DFT results

We ran PET-OMat-S (machine-learned potential) on the (100) CuAl2-type FeGe2 surface (5.8 Å film) and found that its surface formation energy is 1.1 J/m2.

When a neutral gold vacancy (next to 6 Ag and 6 Au) in Au5Ag6Ga intermetallic in C2/m (36-atom cell, from the pure elements) is calculated with PBEsol, the defect formation energy is 0.9 eV.

When the (11-20) surface of In4AlN2As3 in R3m (3.9 Å film) is calculated with PBEsol, the calculated electronic band gap is 1.6 eV.

When strontium-site lanthanum in strontium copper phosphide SrCuP in P-6m2 (1 in 8) is calculated with r2SCAN, the unit-cell parameter a is 4.070 angstrom, the lattice parameter c is 4.320 angstrom, the mean dopant-site bond length (CN = 12) is 3.170 angstrom and the relative change in volume per atom is -0.482 %.

When a (110)-oriented surface of scandium sulfide Sc5S2 in C2/c (11.0 Å film) is calculated with r2SCAN+D3(BJ) (remark: doubtful: it includes the strain energy of another functional's geometry), the surface formation energy is 1.6 J/m2.

When molybdenum-site tantalum (site 4 of 4) in Ge3 Mo4 Si5 in P4mm (1 in 16) is calculated with r2SCAN, the energy of substitution is 0.2 eV.

When the (010) Al4 As1 In1 P4 surface in Imm2 (7.9 Å film) is calculated with HSEsol+SOC (remark: doubtful: it includes the strain energy of another functional's geometry), the surface formation energy is 0.9 J/m2.

When the potassium silver vanadium chloride K2AgVCl6 in P-3m1 is calculated with PBEsol, the c13 is 4.74 GPa, the c33 is 26.56 GPa, the c44 is 0.86 GPa, the maximum local spin moment is 1.794 μB and the Poisson's ratio νH in the Hill approximation is 0.368.

We ran PBEsol+D3(BJ) on a neutral lutetium vacancy in lutetium aluminum carbide LuAl3C3 in P63/mmc (56-atom cell) and found that its calculated ε(lowest unoccupied) − ε(highest occupied) is 0.000 eV.

When a neutral tin vacancy (4-fold site) in PdAu3In3Sn3 intermetallic in P3m1 (30-atom cell) is calculated with PBEsol (remark: doubtful), the D(E) averaged from about 0.4 eV below to about 0.4 eV above EF is 0.378 states/eV per atom.

We ran HISS on the (100) surface of Sc4CS3 in I4/mmm (10.1 Å film) and found that its calculated electronic band gap is 0.0 eV.

When a neutral magnesium vacancy (13-fold site) in Mg4Au2Zn intermetallic in R-3m (28-atom cell) is calculated with r2SCAN, the average outward movement of the atoms coordinating the defect site is -0.188 angstrom and the maximum host-atom displacement is 0.883 angstrom.